Simulation summary

According to ωB97M-V/SMD//B3LYP-D4 with no outer waters, aqueous-phase [Ce(OH)3(H2O)4]+ (heptacoordinate PBP geometry, S = 0) has a Ce–OH Wiberg bond index (min) of 1.05, a max Wiberg BO for Ce–hydroxo bonds of 1.10, a minimum Ce–water Wiberg bond order of 0.29 and a greatest Ce–Ow Wiberg index among the water ligands of 0.31.